Calculated properties

According to HSE06 hybrid DFT, a Ge-centred dangling bond with Si₂Ge back-bonds near the SiO$_{2}$/Si$_{0.5}$Ge$_{0.5}$(001) interface with Si$_{0.5}$Ge$_{0.5}$ at its own relaxed lattice constant (0.9 Å into the Si0.5Ge0.5 from interface 1, total charge 0, reaction: Ge• + HF → Ge-F + H) (remark: one path at one site in one model; not checked against measurements) has a reaction energy from isolated reactants to isolated products of 1.10 eV.